r2SCAN run on V6RhGa (space group No. 200) finished: highest phonon energy = 39 meV